With DFT (LDA), we obtain for ordered Hg0.5Zn0.5F2 (space group Cmmm) a ΔH_f of -2.0 eV/atom. With PET-MAD-S 1.6 (machine-learned potential), we obtain for C3 Ge1 Pb4 (space group Amm2) a ΔH_f of 1.3 eV/atom. With PET-OMAD-S (machine-learned potential), we obtain for Ga6AlP2As5 (space group Cm) a ΔH_f of -0.4 eV/atom. With DFT-PBEsol, we obtain for ordered Ge0.8Si0.2 (space group I-4m2) a ΔH_f of 0.0 eV/atom. With PBEsol+D3(BJ), we obtain for Al3 Ga1 O8 Zn2 (space group Cm) (remark: doubtful: it includes the strain energy of another functional's geometry) a ΔH_f of -2.4 eV/atom. With MACE-MPA-0 (machine-learned potential), we obtain for Bi1 Sb1 Te3 (space group Pnma) (remark: doubtful: it relaxed to a cell whose proportions differ from the given one's by over 8%) a ΔH_f of -0.2 eV/atom. Calculations on O12 Te1 Y6 (space group R-3) with DFT-PBE yield a ΔH_f of -3.1 eV/atom. With DFT-PBE, we obtain for Hf5CN4 (space group R-3m) (remark: doubtful: it includes the strain energy of another functional's geometry) a ΔH_f of -1.6 eV/atom. With DFT (LDA), we obtain for CdCl2-type CdBr2 (space group R-3m) (remark: doubtful: it includes the strain energy of another functional's geometry) a ΔH_f of -1.1 eV/atom. Experimentally, CdBr2 (R-3m) has a formation enthalpy of -316.2 kJ/mol (298 K). Calculations on calcium titanium oxide (CaTiO3) (space group Imma) with DFT-PBE yield a ΔH_f of -3.2 eV/atom. As measured, CaTiO3 (perovskite, orthorhombic, Pnma) has a formation enthalpy of -1661 kJ/mol (298 K). Calculations on C3 Si2 Ti1 (space group P3m1) with DFT-PBEsol yield a ΔH_f of 0.4 eV/atom. Calculations on ordered HgS0.5Te0.5 (space group Cm) with PET-OMat-S (machine-learned potential) yield a ΔH_f of -0.1 eV/atom. Calculations on As2 Pd2 Sr1 (space group P4/nmm) with MS2 (remark: doubtful: it includes the strain energy of another functional's geometry) yield a ΔH_f of -0.8 eV/atom. With DFT (r2SCAN), we obtain for rutile-type ruthenium(IV) oxide (remark: doubtful: it includes the strain energy of another functional's geometry) a ΔH_f of -1.2 eV/atom. Experiment gives it a formation enthalpy of -305 kJ/mol (tetragonal, 298 K). With DFT-PBE, we obtain for Au3PdCu4Sn4 (space group Amm2) (remark: doubtful: it includes the strain energy of another functional's geometry) a ΔH_f of -0.1 eV/atom. Calculations on Al2 Ba1 Hf1 O6 (space group P4/mmm) with rSCAN (remark: doubtful: it includes the strain energy of another functional's geometry) yield a ΔH_f of -3.2 eV/atom.